Simulation summary

crystal	system	functional	remark	segregation energy from the film's middle (negative if favorable) [eV per La]
isolated slab with 6 metal-atom layers built from bulk P21/c Hf0.5Zr0.5O2 in the (-111) orientation	Hf and Zr in alternate planes, 2×1 cell, bare, doped with 2 La for Hf and 1 O vacancy per 88 Å² cell, dopants in the second cation layer	one-shot HSE06 on r2SCAN+rVV10 orbitals and geometries	the same calculation in r2SCAN+rVV10 missed its lab check	-0.159
isolated slab with 6 metal-atom layers built from bulk P21/c ZrO2 in the (-111) orientation	2 H2O per face per 44 Å² cell, 2 La_Zr and 1 O vacancy, second-layer cation dopants	PBEsol on r2SCAN+rVV10 geometries	the same calculation in r2SCAN+rVV10 missed its lab check	-0.237
free-standing slab model of the anatase (I41/amd) TiO2 (101) surface containing 6 cation layers	2×1 lateral cell (39 Å²), no adsorbates, 1 substitutional La at Ti sites and 1 H_i, dopants in the subsurface cation layer	r2SCAN+rVV10	this method missed its lab check	-0.183
isolated slab with 6 metal-atom layers built from bulk P21/c HfO2 in the (-111) orientation	2 H2O per face per 44 Å² cell, 2 La_Hf and 1 O vacancy, second-layer cation dopants	LDA on r2SCAN+rVV10 geometries	the same calculation in r2SCAN+rVV10 missed its lab check	-0.233